Computed values

[r2SCAN+rVV10] Ni(111) (clean surface), Mo atom (in Cl4Mo; bonded to 4 Cl, and to 3 Ni of the surface) of the adsorbed product of the step MoCl5 → MoCl4* + Cl*, θ = 1.20 nm⁻² (remark: the product may have lower forms): smallest bonded Mo–Cl distance = 2.43 Å, length of the longest molybdenum–chlorine bond = 2.46 Å, shortest Mo–Ni bond length to the surface = 2.27 Å, maximum bond length r_max(Mo–Ni_surf) = 2.78 Å, height relative to the topmost heavy atom of the surface before adsorption = 2.0 Å